{"compound": "Si2Ti", "space_group": "Fddd, No. 70", "system": "Si randomly substituted for Ti, 11.9 per 100 lattice sites, or 36% of the Ti sites", "method": "DFT-PBEsol", "remark": "the lattice partly rebuilt itself on relaxing; a cell changed shape, which a film might not allow; not fully relaxed", "typical Ti–Ti nearest-neighbor distance [angstrom]": 3.17, "typical dNN(Ti→Si) [angstrom]": 2.54, "typical Si–Si nearest-neighbor distance [angstrom]": 2.45}
{"compound": "TiN", "space_group": "Fm-3m", "system": "randomly placed Ti vacancies, 5.8 per 100 lattice sites, or 12% of the Ti sites", "method": "DFT-PBEsol", "typical Ti–Ti nearest-neighbor distance [angstrom]": 2.88, "typical dNN(Ti→N) [angstrom]": 2.02, "typical N–N nearest-neighbor distance [angstrom]": 2.88}
{"compound": "AlTi", "space_group": "P4/mmm, No. 123", "system": "Al randomly substituted for Ti, 5.9 per 100 lattice sites, or 12% of the Ti sites", "method": "DFT-PBEsol", "typical Ti–Ti nearest-neighbor distance [angstrom]": 2.78, "typical dNN(Ti→Al) [angstrom]": 2.76, "typical Al–Al nearest-neighbor distance [angstrom]": 2.77}
{"compound": "NTa2", "space_group": "P-3m1, No. 164", "system": "Ti randomly substituted for Ta, 3.0 per 100 lattice sites, or 5% of the Ta sites", "method": "DFT-PBEsol", "typical Ti–Ti nearest-neighbor distance [angstrom]": 3.45, "typical dNN(Ti→N) [angstrom]": 2.09, "typical dNN(Ti→Ta) [angstrom]": 2.97, "typical N–N nearest-neighbor distance [angstrom]": 3.07, "typical dNN(N→Ta) [angstrom]": 2.15, "typical Ta–Ta nearest-neighbor distance [angstrom]": 2.95}
{"compound": "Al3Ti", "space_group": "I4/mmm, No. 139", "system": "vacancies created by randomly removing Ti atoms, D022 structure, 3.1 per 100 lattice sites, or 12% of the Ti sites", "method": "DFT-PBEsol", "typical Ti–Ti nearest-neighbor distance [angstrom]": 3.80, "typical dNN(Ti→Al) [angstrom]": 2.70, "typical Al–Al nearest-neighbor distance [angstrom]": 2.68}